First-principles data

HSE run on tetragonal SnZn2SiP4 (I-4, no. 82) finished: calculated band-gap energy = 1.95 eV
HSE run on orthorhombic RhPtNaO4 (Imma, no. 74) finished: calculated band-gap energy = 2.84 eV
HSE run on LiMnO4 (Cmcm) finished: calculated band-gap energy = 2.64 eV
HSE run on tetragonal AlIn7O12 (P4_2/nmc, no. 137) finished: calculated band-gap energy = 2.55 eV
HSE run on orthorhombic WSnO4 finished: calculated band-gap energy = 2.11 eV; vs experiment: band gap = 1.7 eV (α (orthorhombic), indirect, approximate)
HSE run on orthorhombic CuC2N3 (Cmcm, no. 63) finished: calculated band-gap energy = 3.40 eV
HSE run on cubic CdYbCs2F6 (Fm-3m, no. 225) finished: calculated band-gap energy = 0.76 eV
HSE run on orthorhombic TaIrCsO6 (Imma, no. 74) finished: calculated band-gap energy = 1.41 eV
DD-r2SCANH with spin-orbit coupling run on hexagonal FrH (P6_3/mmc, no. 194) finished: calculated band-gap energy = 4.93 eV
r2SCAN+rVV10 run on orthorhombic MoNb2O8 (Cmm2, no. 35) finished: calculated band-gap energy = 2.09 eV
r²SCAN run on monoclinic TaBP2O9 (Cc, no. 9) finished: calculated band-gap energy = 4.45 eV
HSE run on Li14Mg4Cd2ZnSi7Te28 (Cm) finished: calculated band-gap energy = 2.10 eV